DFT results

DFT (r2SCAN) run on Ga2Mn2Ge in C2/m, monoclinic finished: rigidity modulus = 47.7 GPa, E = 117 GPa, Poisson's coefficient ν = 0.22, crystal density = 6.81 g/cm3, bulk modulus under hydrostatic loading = 70.3 GPa, universal anisotropic index = 1.0
DFT (r2SCAN) run on ScNiSr2PO3 in P4/nmm, tetragonal finished: rigidity modulus = 55.6 GPa, E = 141 GPa, Poisson's coefficient ν = 0.27, crystal density = 4.79 g/cm3, bulk modulus under hydrostatic loading = 101 GPa, universal anisotropic index = 0.13
r²SCAN+rVV10 run on AlSiS in R-3m, rhombohedral finished: rigidity modulus = 26.6 GPa, E = 66.3 GPa, Poisson's coefficient ν = 0.25, crystal density = 2.25 g/cm3, bulk modulus under hydrostatic loading = 36.4 GPa, universal anisotropic index = 2.6
DFT (r2SCAN) run on Ag2Au2Ga3 in C2/m finished: rigidity modulus = 20.9 GPa, E = 57.8 GPa, Poisson's coefficient ν = 0.39, crystal density = 10.6 g/cm3, bulk modulus under hydrostatic loading = 77.9 GPa, universal anisotropic index = 1.7
DFT (r2SCAN) run on Zn3Au4Cu2 in C2/m, monoclinic finished: rigidity modulus = 27.1 GPa, E = 76.3 GPa, Poisson's coefficient ν = 0.41, crystal density = 13.7 g/cm3, bulk modulus under hydrostatic loading = 138 GPa, universal anisotropic index = 1.4
r²SCAN+rVV10 run on SrBi2Se4 in R-3m finished: rigidity modulus = 21.6 GPa, E = 54.0 GPa, Poisson's coefficient ν = 0.25, crystal density = 6.60 g/cm3, bulk modulus under hydrostatic loading = 34.2 GPa, universal anisotropic index = 1.3
r²SCAN+rVV10 run on C2H8N8O6Sr in C2/c, monoclinic finished: rigidity modulus = 10.6 GPa, E = 29.0 GPa, Poisson's coefficient ν = 0.37, crystal density = 2.22 g/cm3, bulk modulus under hydrostatic loading = 33.2 GPa, universal anisotropic index = 2.1
DFT (r2SCAN) run on CuBa2Ge2Si in Fmmm, orthorhombic finished: rigidity modulus = 40.6 GPa, E = 97.4 GPa, Poisson's coefficient ν = 0.20, crystal density = 5.40 g/cm3, bulk modulus under hydrostatic loading = 53.7 GPa, universal anisotropic index = 0.17
DFT (r2SCAN) run on CsCl-type LaIn in Pm-3m finished: rigidity modulus = 22.2 GPa, E = 58.2 GPa, Poisson's coefficient ν = 0.31, crystal density = 6.80 g/cm3, bulk modulus under hydrostatic loading = 51.6 GPa, universal anisotropic index = 3.4
DFT (r2SCAN) run on Rh4PdPt2 in R-3m finished: rigidity modulus = 114 GPa, E = 298 GPa, Poisson's coefficient ν = 0.30, crystal density = 15 g/cm3, bulk modulus under hydrostatic loading = 249 GPa, universal anisotropic index = 0.34
DFT (r2SCAN) run on Ni2Sc3Si3 in Cmcm, orthorhombic finished: rigidity modulus = 81.9 GPa, E = 203 GPa, Poisson's coefficient ν = 0.24, crystal density = 4.47 g/cm3, bulk modulus under hydrostatic loading = 130 GPa, universal anisotropic index = 0.05
DFT (r2SCAN) run on NiTa4Si in P4/mcc, tetragonal finished: rigidity modulus = 134 GPa, E = 337 GPa, Poisson's coefficient ν = 0.25, crystal density = 14.2 g/cm3, bulk modulus under hydrostatic loading = 228 GPa, universal anisotropic index = 0.02
DFT (r2SCAN) run on IrRuYGe2 in I-4m2, tetragonal finished: rigidity modulus = 81.2 GPa, E = 208 GPa, Poisson's coefficient ν = 0.28, crystal density = 9.97 g/cm3, bulk modulus under hydrostatic loading = 157 GPa, universal anisotropic index = 0.11
DFT (r2SCAN) run on NaGeTaO5 in C2/c, monoclinic finished: rigidity modulus = 52.8 GPa, E = 133 GPa, Poisson's coefficient ν = 0.26, crystal density = 5.77 g/cm3, bulk modulus under hydrostatic loading = 80.2 GPa, universal anisotropic index = 2.0
r²SCAN+rVV10 run on ScBiS2 in C2/c, monoclinic finished: rigidity modulus = 20.0 GPa, E = 54.7 GPa, Poisson's coefficient ν = 0.37, crystal density = 5.41 g/cm3, bulk modulus under hydrostatic loading = 64.8 GPa, universal anisotropic index = 7.2
DFT (r2SCAN) run on YRhAl4Ge2 in R-3m finished: rigidity modulus = 54.7 GPa, E = 138 GPa, Poisson's coefficient ν = 0.26, crystal density = 4.83 g/cm3, bulk modulus under hydrostatic loading = 96.6 GPa, universal anisotropic index = 0.28